DFT results

| compound | space group | theory | result |
|---|---|---|---|
| Cs2BaHgSiTe5 | Pnma, No. 62 | DFT-r2SCAN | calculated density 5.13 g/cm^3; cohesive energy (E_coh) 2.93 eV per atom |
| Zr2Be2C3 | R-3m, No. 166 | DFT-r2SCAN | electrical resistivity of a square nanowire 8 nm wide at 300 K (r2SCAN) 57.3 μΩ·cm |